niobium tungsten nickel germanide (Nb3WNi4Ge4) (Pm)
functional: DFT (LDA)
remark: doubtful: it includes the strain energy of another functional's geometry
energy relative to the composition-weighted average of NbNiGe and WNiGe in their Pnma forms: -6.399 meV/atom